We ran r²SCAN on the point defect V_Al^× in AlCo2Ta2Sb (I-42d, no. 122) (24-atom host supercell) and found that its calculated widest gap in the density of states around EF is 0.486 eV and its calculated gap between the highest occupied and lowest unoccupied levels is 0.000 eV.